DFT results

Formula; Symmetry; System; Theory; Remark; Result
Pb2CdSSe2; Imm2, orthorhombic; -; DFT (r2SCAN); -; mean atomic volume 26.3 Å³/atom
Ni8Pd2AlGa5; I4/mmm, tetragonal; -; DFT (r2SCAN); -; mean atomic volume 12.1 Å³/atom
Na2Li2PbSb2; -; thin film exposing the (10-11) face, with a thickness of about 8 Å, orientation given in the ordered crystal's own axes; DFT (PBEsol); -; electron affinity (EA) 3.31 eV
MgZn5Te6; P3m1; Ga substituting for Zn (site 2 of 5), 1 in 15; DFT (r2SCAN); -; "unit cell dimension a 4.367 Å; c-axis lattice parameter 21.59 Å; mean distance between the dopant and its 4 nearest neighbours 2.787 Å; change in average atomic volume 1.055 %"
IrPdNi2Si2; P4mm, tetragonal; -; DFT (r2SCAN); -; bulk modulus B_0 235 GPa
BeZnS2; Cm, monoclinic; (11-20) slab, 3.6 Å thick; MS1; -; calculated E_g 4.34 eV
Mn2CoGa; F-43m; Ti substituting for Co, 1 in 8; DFT (PBEsol); doubtful; "electronic DOS in a window of about ±0.4 eV centered on the Fermi energy 0.684 states/eV per atom; spin polarization P close to the Fermi level 34.45 %; M_tot per cell 12.4 Bohr magnetons; largest atomic spin magnetic moment 2.593 Bohr magnetons"
double perovskite Ca2ScSbO6; -; (010) slab, 8.5 Å thick; DFT (r2SCAN); -; calculated direct gap E_g,dir 2.803 eV
In4BSb5; Cm; Ga substituting for In (site 1 of 2), 1 in 12; DFT-LDA; doubtful: it includes the strain energy of another functional's geometry; ΔE_sub -0.09 eV
Sr5Mg4Zn; P4/mmm; (101) surface, 15.9 Å film; BEEF-vdW; -; electronic DOS in a window of about ±0.2 eV centered on the Fermi energy 0.992 states/eV per atom
scandium monoarsenide; P63/mmc, hexagonal; neutral arsenic interstitial (As_i), 32-atom host supercell, Sc-rich regime; mBEEF; doubtful: it includes the strain energy of another functional's geometry; formation enthalpy 4.97 eV
alpha-titanium(III) chloride; -; two-dimensional (2D) nanosheet, 2-layer-thick film; rev-vdW-DF2; -; energy of cleavage 0.24 J/m²